DFT results

Ga2PAs (P3m1, no. 156) by GW (G₀W₀@PBE) → calculated band gap 1.40 eV [expt.: GaP0.5As0.5 (alloy, F-43m): band gap = 2.05 eV]
La3AgSiS7 (P63, no. 173), under biaxial strain of -1% in the (0001) plane by PBE+D3(BJ) → calculated smallest direct gap 2.068 eV
Bi4O3Se3 (C2, no. 5) by HSE03 → calculated smallest direct gap 1.226 eV
HfPtS4 (P2/m, no. 10), biaxially strained by -3.6% in the (100) plane, cell otherwise fixed by revPBE → calculated smallest direct gap 0.797 eV
BiSbSTe2 (R3m), -1% biaxial strain in the (0001) plane by PET-MAD-S 1.6+D3(BJ) (machine-learned potential) → volume 30.2 Å³ per atom
MgZnHf2O6 (R3), -2.4% biaxial strain in the (0001) plane by DFT-PBEsol → mean electron effective mass 1.53 electron masses
SnWO5 (Pmc21, no. 26) by DFT-PBEsol → formation energy -1.79 eV per atom
SiGe5N8 (R-3m) by HSE06@PBE → calculated band gap 3.41 eV